DFT results

HSE06-D3//r2SCAN+rVV10 gives (3-dimethylaminopropyl)dimethylindium adsorbed on hydroxylated β-Ga2O3(010), with 5.8 terminal OH and 5.8 bridging OH per nm² (coverage 0.73 per nm², intact) (remark: not checked against measurements; partly dissociated, with a bond stretched by over 18%; a bond of the surface opens) an E_ads (negative for stable adsorption) of -1.57 eV.
r2SCAN-D4//ωB97X-D3(BJ) predicts that the gas-phase reaction e + TeHBr → TeBr + H⁺ + 2e (remark: not checked against measurements) has a thermochemical threshold E_th(0 K) of 16.09 eV.
hybrid DFT (HSE06) predicts that a free-standing 2H-WSe2 monolayer with one W atom replaced by vanadium and one H atom adsorbed beside it (remark: the same atoms are lower as another defect; such sites, shapes and spins missed their lab check) has a M_tot (spin only, q = +1) of 1 μB, a shortest V–Se interatomic distance at charge +1 of 2.45 Å, a Bader net charge on vanadium in charge state +1 of 1.28 e, a shortest H–Se interatomic distance at charge +1 of 1.48 Å, a height of hydrogen above the surface atomic plane of the 2D layer (charge state +1) of 1.28 Å and a Bader net charge on hydrogen in charge state +1 of -0.01 e.
optB88-vdW//rev-vdW-DF2 gives the reaction Ru(cod)(CO)3* → Ru(cyclo[CCH2CH2CHCHCH2CH2CH])(CO)3* + H* on Ru(0001) (cod: 1,5-cyclooctadiene) (remark: this method puts whole depositions too far uphill; a ligand is bound by another atom than usual) a ΔE of reaction with adsorbates at infinite separation of -0.15 eV.
DFT (r2SCAN) gives an O atom (bonded to 4 Zn; 3.33 Å from the defect) at interstitial H (charge +1; as a hydroxyl; nearest metals Zn at 2.3 Å, Zn at 2.4 Å, Zn at 2.5 Å, Zn at 2.7 Å and Zn at 3.0 Å) in amorphous Ga-Zn-O with Ga:Zn = 1:5 (remark: not checked against measurements; a learned potential made the glass; without the cell's charged background, about 0.2 eV higher per unit of positive charge; with the core hole its sign may differ) an initial-state O 1s binding energy relative to the average for oxygen in the defect-free film of -0.06 eV and an O 1s binding energy shift in the initial-state approximation, relative to the same atom without the defect of 0.08 eV.
hybrid DFT (HSE06) predicts that a Si–vacancy defect pair (Si_Zn–V_Zn) in wurtzite ZnO (in its lowest form at each charge) (remark: not checked against measurements) has a ΔE_f (q = +2, E_F = E_VBM) at a hydrostatic volume change ΔV/V_0 = -1.5% of 44 meV, a ΔE_f (q = +2, E_F = E_VBM) at a hydrostatic volume change ΔV/V_0 = +1.5% of -66 meV, a change in defect formation energy at -2% biaxial strain in the (001) plane for charge state +2, with the Fermi level at the VBM of -18 meV, a change in defect formation energy at +2% biaxial strain in the (001) plane for charge state +2, with the Fermi level at the VBM of -80 meV, a change in defect formation energy at -1% strain under uniaxial stress along [100] for charge state +2, most favorable orientation, Fermi level at the VBM of 32 meV and a change in defect formation energy at +1% strain under uniaxial stress along [100] for charge state +2, most favorable orientation, Fermi level at the VBM of 18 meV.
r2SCAN with HSE06 band edges predicts that Pb incorporated on the Sr sublattice in cubic SrTiO3 (with the pure elements as reservoirs) (remark: not checked against measurements) has an E_form (E_F at midgap) of 4.66 eV and an energetically most favorable charge state, Fermi level halfway between VBM and CBM of 0.00 e.
PBEsol on HSE06 geometries gives a Ta interstitial in β-Si3N4 in P63/m (charge +2, spin 3/2, about S6 symmetry, nucleus: Ta with 6 N at 2.37 Å, part of the defect and with the most spin) (remark: transition-metal guests' couplings missed their lab check; the orbital term is left out, and may be large; the isotropic part lacks core polarization) a dipolar hyperfine coupling constant of ¹⁸¹Ta (T in A∥ = a_iso + 2T) of 6.38 MHz.
r2SCAN+rVV10 gives a vacancy of O at the 180° domain wall on (010) in polar orthorhombic (Pca21) HfO2 (with the tetragonal pattern kept and the polar layers in register, charge +2, defect at (0.25, 0.75, 0.25) of the non-polar parent's cell, 3-fold O site, one defect per 53 Å² of wall) (remark: not checked against measurements; uncorrected for its images' field, which can attract the wall) a magnitude of the defect energy difference between the two domains of 0.021 eV.
DFT (PBEsol) gives Ca-doped, O-deficient tetragonal Hf0.5Zr0.5O2 (P42/nmc) with Ca on 3.12% of cation sites and compensating vacancies on 1.56% of O sites (clamped to the polar phase's (111) plane at +1% biaxial strain, in its own lowest orientation, one quasi-random Zr16Hf15CaO63 cell) (remark: not checked against measurements) a smallest of the three pseudocubic lattice parameters of 5.078 Å, an intermediate edge length of the pseudocubic cell of 5.078 Å and a longest pseudocubic lattice constant of 5.191 Å.
harmonic transition-state theory on optB88-vdW//rev-vdW-DF2 gives the reaction AlH3(N(CH3)3)* → AlH2(N(CH3)3)* + H* on Al/Ni-terminated NiAl(110) precovered with 12.8 Al per nm² (0.94 nm² cell) (remark: the same calculation in rev-vdW-DF2 missed its lab check on clean surfaces' barriers; may be too fast, as any rise to the separated fragments isn't counted) a log10 of the forward rate constant in s⁻¹ at 200 °C of 12.6, a log10 of the forward rate constant in s⁻¹ at 300 °C of 12.7, a log10 of the forward rate constant in s⁻¹ at 400 °C of 12.8 and a common logarithm of the reaction probability per molecule striking the surface from the gas at 300 °C of 0.0.
ωB97X-D3(BJ) gives gaseous Co(CO)(NO)(PH3) (name: carbonyl(nitrosyl)(phosphine)cobalt) an internuclear separation R(Co–C) of 1.813 Å, an internuclear separation R(Co–N) of 1.711 Å, an internuclear separation R(Co–P) of 2.240 Å, a ∠C–Co–N of 124 degrees, a ∠C–Co–P of 108 degrees and a ∠N–Co–P of 120 degrees.
ωB97M-V/SMD//B3LYP-D4 with 12 explicit outer waters gives the reaction of [Fe(H2O)6]³⁺ with C2H4NO2⁻ in water to give [Fe(C2H5NO2)(OH)(H2O)4]²⁺ and H2O (ligand, in any protonation state: glycinate) (remark: this method missed its lab check; the method's mean absolute error on like measurements is 1.8 log units) a log10 of the complex formation constant at 25 °C of 9.8 and a standard-state reaction Gibbs free energy (25 °C) of -55.9 kJ mol⁻¹.
DFT (r2SCAN) predicts that a freestanding 0.71-nm-thick (111)-oriented thin film of cubic Al3Sc in Pm-3m (3 atomic layers, 300 K, current along [1-21]) (remark: not checked against measurements; very sensitive to the Fermi level) has a ballistic conductance per unit width for a Fermi level shift of -0.2 eV of 4.36 G₀/nm, a ballistic conductance per unit width for a Fermi level shift of -0.1 eV of 2.52 G₀/nm, a ballistic conductance per unit width for a Fermi level shift of +0.1 eV of 4.38 G₀/nm and a ballistic conductance per unit width for a Fermi level shift of +0.2 eV of 5.35 G₀/nm.
B3LYP-D4/C-PCM predicts that the first intermediate in the aqueous cleavage of the Si-Si bond of SiH2(OH)-SiF3 (a cluster model of silicon) by HF2⁻ (3 further explicit waters, etchant at 1 mol/L, associative path; at this point: adduct) has a Si–Si(leaving group) distance of 2.480 Å, an interatomic distance between Si and F in the new bond of 1.765 Å and an angle θ between the newly formed bond and the bond to the leaving group (LG) of 178 degrees.
DFT (r2SCAN) gives an In atom (bonded to 5 O at 2.06 to 2.19 Å) in amorphous In-Ga oxide (In:Ga = 3:1) (defect-free, quenched sample 2) (remark: such values missed their lab check, which had only other elements; a learned potential made the glass) a ¹¹⁵In NMR quadrupolar coupling parameter C_Q of 198 MHz and a η_Q of 0.62.